Simulation summary

At the PBEsol level, rutile germania (P4<sub>2</sub>/mnm, tetragonal) shows a median energy of the optical transitions of 9.892 eV.
At the DD-RSH-CAM level, scheelite-type zirconium orthosilicate shows a median energy of the optical transitions of 12.81 eV.
At the rSCAN level, Pb1 S1 Se1 (P2/m, monoclinic) (m/n superlattice, m = 1, n = 1) shows a median energy of the optical transitions of 3.598 eV.
At the vdW-DF-cx level, the strontium calcium titanium oxide SrCaTi<sub>2</sub>O<sub>6</sub> (P4/mmm, tetragonal) (m/n superlattice, m = 1, n = 1) shows a median energy of the optical transitions of 5.467 eV.